| compound | symmetry | functional | result |
|---|---|---|---|
| CrOF | Pmn21 | r2SCAN+U | ΔEf -2.6 eV per atom |
| MoNbC | Fdd2 | r2SCAN meta-GGA | bulk modulus 273 GPa |